GW (G0W0@PBE) gives w-boron nitride a calculated energy gap of 6.8 eV. In the lab, BN (hexagonal, P63/mmc) shows a band gap of 6.4 eV (approximate). PW91 predicts that AlC2MgTi6 [P4/mmm, No. 123] (remark: doubtful: it includes the strain energy of another functional's geometry) has a heat of formation of -0.5 eV per atom. vdW-DF-cx gives ordered Hf0.5Ti0.5NbSi2 [R3m, No. 160] a mean atomic volume of 17 Å³ per atom. LDA gives ClPW [P-6m2, No. 187] (pressurized to 2 GPa) a mean atomic volume of 16 Å³ per atom. GFN1-xTB (tight binding) gives alpha-silicon nitride ([0001], [1-100] shear strain component = +5.4%) a strain energy per atom of 8.535 meV per atom and a shear stress component of 4.426 GPa. PBE predicts that Br2CdP2Y2 [R3m, No. 160] (under biaxial strain of +0.75% in the (0001) plane) has a strain energy per atom of 0.759 meV per atom and an average in-plane stress (tensile positive) of 0.600 GPa. LAK gives InPPt5 [P4/mmm, No. 123] a DOS within ~0.2 eV of EF of 0.184 states/eV per atom. r²SCAN gives 4H-Ge [P63/mmc] (+3% biaxial strain in the (0001) plane) a strain energy per atom of 20.87 meV per atom and an average in-plane stress (tensile positive) of 4.425 GPa. PBE gives Al4AuMn [I422, No. 97] (under uniaxial strain of +1.5% in the [001] direction) a lattice parameter along the a axis of 6.140 Å, a c-axis lattice parameter of 5.242 Å, a density ρ of 6.047 g/cm³, an average nearest-neighbour interatomic distance of 2.632 Å, a minimum distance from Mn to its nearest neighbors of 2.621 Å and a maximum first-shell bond length around manganese of 2.638 Å. LDA predicts that rock-salt TiN [Fm-3m] (+3% uniaxial strain along [001]) has a DOS within ~0.2 eV of EF of 0.403 states/eV per atom, a mean Fermi velocity ⟨vF⟩ of 7.279 10⁵ m/s, a strain energy per atom of 15.63 meV per atom and a uniaxial stress (+ tensile, − compressive) of 16.89 GPa. HSE06@PBE gives HgCd3S2Se2 [P3m1] (+3% biaxial strain in the (0001) plane, other dimensions held) a calculated energy gap of 1.0 eV. r²SCAN gives glaserite-type K3NaSe2O8 [P-3m1] (-3% uniaxial strain along [1-100]) (remark: without LO-TO splitting) a highest phonon wavenumber at q = 0 (without LO–TO splitting) of 931 cm^-1.